{"formula": "SrSn(SO4)2", "sg": "P-3, No. 147", "xc": "r²SCAN shifted to the HSE06 gap", "refractive index at 589 nm (E ⊥ c)": 1.73, "refractive index at 589 nm for light polarized along c": 1.78}
{"formula": "KSbSeS", "sg": "P-1, No. 2", "xc": "r²SCAN+rVV10 shifted to the HSE06 gap", "index of refraction at 18° to the b-axis for a wavelength of 589 nm": 2.37, "refractive index n at 32° from [100] (λ = 589 nm)": 2.99, "RI at 589 nm (10° from the c axis)": 3.42}
{"formula": "Mg3PN", "sg": "P4/mbm, No. 127", "xc": "r²SCAN shifted to the HSE06 gap", "refractive index at 589 nm (E ⊥ c)": 3.00, "refractive index at 589 nm for light polarized along c": 3.03}
{"formula": "C32H28Co3N6O10", "sg": "P-1, No. 2", "xc": "r²SCAN+rVV10 shifted to the HSE06 gap", "RI at 589 nm (20° from the c axis)": 1.66, "refractive index n at 26° from [100] (λ = 589 nm)": 1.73, "index of refraction at 41° to the b-axis for a wavelength of 589 nm": 1.91}
{"formula": "BaHfTe3", "sg": "Pnma, No. 62", "xc": "r²SCAN+rVV10 shifted to the HSE06 gap", "index of refraction along a at a wavelength of 589 nm": 3.88, "nb(589 nm)": 3.80, "refractive index at 589 nm for light polarized along c": 4.05}
{"formula": "MoO(AsO4)", "sg": "P4/n, No. 85", "xc": "r²SCAN+U+rVV10 shifted to the HSE06 gap", "refractive index at 589 nm (E ⊥ c)": 2.22, "refractive index at 589 nm for light polarized along c": 2.28}
{"formula": "KCoBr2F", "sg": "P21/m, No. 11", "xc": "r²SCAN+U+rVV10 shifted to the HSE06 gap", "refractive index n at 23° from [100] (λ = 589 nm)": 1.77, "RI at 589 nm (54° from the c axis)": 1.82, "nb(589 nm)": 1.87}
{"formula": "(NH4)2Cu(PO3F)2·2H2O", "sg": "C2/m, No. 12", "xc": "r²SCAN+rVV10 shifted to the HSE06 gap", "n(589 nm) for E ⊥ bc": 1.50, "refractive index at 589 nm for light polarized along c": 1.50, "nb(589 nm)": 1.56}
{"formula": "Ba5Bi4", "sg": "Cmce, No. 64", "xc": "r²SCAN+rVV10 shifted to the HSE06 gap", "index of refraction along a at a wavelength of 589 nm": 3.83, "nb(589 nm)": 3.67, "refractive index at 589 nm for light polarized along c": 3.76}
{"formula": "Ba8SrSb6", "sg": "R-3, No. 148", "xc": "r²SCAN+rVV10 shifted to the HSE06 gap", "refractive index at 589 nm (E ⊥ c)": 3.27, "refractive index at 589 nm for light polarized along c": 3.24}
{"formula": "Rb4RhO4", "sg": "I4/m", "xc": "r²SCAN shifted to the HSE06 gap", "refractive index at 589 nm (E ⊥ c)": 2.15, "refractive index at 589 nm for light polarized along c": 1.73}
{"formula": "RbBa2Nb3O10", "sg": "P4/mmm", "xc": "r²SCAN shifted to the HSE06 gap", "refractive index at 589 nm (E ⊥ c)": 2.12, "refractive index at 589 nm for light polarized along c": 2.13}